{"formula": "ScHf2Pt2", "sg": "P4/mbm", "xc": "DFT-HSE06", "density of states N(E) averaged over approximately E_F ± 0.4 eV [states/eV per atom]": 0.684}